Simulation summary

Q: What does r2SCAN meta-GGA give for one excess Ir atom in NbB2 (P6/mmm) (having taken the site of one B, which it pushed off)?
A: The magnetic moment on the Ir atom is 0 μ_B, the V_rel is 25.1 Å^3 and the shortest Ir-B interatomic distance is 2.00 angstrom.

Q: What does r2SCAN meta-GGA give for Ir_i diffusion in Hf (P6_3/mmc)?
A: The m_Ir at the TS is 0 μ_B, the transition-state relaxation volume is 21.2 Å^3 and the d_min(Ir-Hf) at the TS is 2.41 angstrom.

Task: estimate the r2SCAN meta-GGA result for Ir solute atom at an Ti lattice site near the I2 SF on (0001) of Ti (P6_3/mmc) (remark: this method probably overstates the magnetism).
Answer: magnetic moment of the iridium atom on the lattice site closest to the fault 0.00 μ_B